DFT-r2SCAN predicts that BaPd$_{2}$Au (#166) has a spectral reflectance R(λ) at 450 nm of 43 %, a spectral reflectance R(λ) at 550 nm of 47 %, a spectral reflectance R(λ) at 633 nm of 49 % and a spectral reflectance R(λ) at 650 nm of 50 %.

DFT-r2SCAN predicts that TiFeNiIr (Pmmm) has a spectral reflectance R(λ) at 450 nm of 65 %, a spectral reflectance R(λ) at 550 nm of 67 %, a spectral reflectance R(λ) at 633 nm of 64 % and a spectral reflectance R(λ) at 650 nm of 63 %.